Calculated properties

SiS2 (space group P21/c), Cr substituting for Si, 1 in 12 | rVV10 | ΔE_sub: 1.0 eV
Hf3NbN4 (space group R-3m, rhombohedral), Bi substituting for Nb, on 1 of 4 sublattice sites | mBEEF (remark: doubtful: it includes the strain energy of another functional's geometry) | ΔE_sub: 6.5 eV